Calculated properties

## CaRhGeSi₂ in No. 107, neutral germanium vacancy, 25-atom host supercell, chemical potentials taken from the elemental phases
rMS-RPBEl results
remark: doubtful: it includes the strain energy of another functional's geometry
E_f: 1.88 eV

## Pb₈S₅Se₃ in No. 25, neutral interstitial selenium, 32-atom host supercell, chemical potentials taken from the elemental phases
DFT (PBEsol) results
E_f: 1.66 eV

## VSn₃S₈ in No. 166, neutral antisite sulfur on the tin sublattice, 24-atom host supercell, chemical potentials taken from the elemental phases
DFT (r2SCAN) results
remark: doubtful: the reference from which the result counts may be unsound
E_f: 2.35 eV

## La₂Au₃AgSi₄ in No. 115, neutral antisite silver on the gold sublattice (5-fold site), 30-atom host supercell, chemical potentials taken from the elemental phases
DFT (r2SCAN) results
E_f: 1.00 eV

## NbO-type molybdenum mononitride, neutral boron in an interstitial position, supercell size: 24 atoms, chemical potential limit: Mo-rich
DFT (r2SCAN) results
E_f: -0.25 eV

## Mg₇Sc in No. 139, neutral magnesium vacancy (next to 12 Mg), supercell size: 72 atoms, chemical potential limit: Mg-rich
DFT (PBEsol) results
E_f: 1.01 eV

## In2Ga3PAs4 in Cm, neutral In vacancy, 30-atom cell, from the pure elements
DFT (PBEsol) results
E_f: 3.17 eV

## Y₃RuGa₃Ge₂ in No. 157, neutral antisite germanium on the gallium sublattice, 27-atom host supercell, chemical potentials taken from the elemental phases
DFT (PBEsol) results
E_f: 0.09 eV

## SrTaNO2 in I4cm, neutral O vacancy, 40-atom cell, from the pure elements
DFT (PBEsol) results
E_f: 6.21 eV

## Al₃B₂N₅ in No. 160, neutral nitrogen vacancy (site 5 of 5), 40-atom host supercell, chemical potentials taken from the elemental phases
DFT (r2SCAN) results
E_f: 5.74 eV

## In₃AlP₄ in No. 166, neutral hydrogen in an interstitial position, 32-atom host supercell, chemical potentials taken from the elemental phases
r2SCAN+SOC results
remark: doubtful: it includes the strain energy of another functional's geometry
E_f: 0.12 eV

## potassium tetrafluoropalladate(II) in No. 123, neutral potassium vacancy, 28-atom host supercell, chemical potentials taken from the elemental phases
DFT-LDA results
remark: doubtful: it includes the strain energy of another functional's geometry
E_f: 4.91 eV